Simulation summary

| compound | space group | system | method | theoretical direct band gap [eV] |
|---|---|---|---|---|
| Rb5CuO2Te | P4/mmm | on the lattice of Cs5CuO2Te | GGA-PBEsol | 0.617 |
| InGa4Al2As7 | R3m | on the lattice of InGa4Al2P7 | HSE | 1.790 |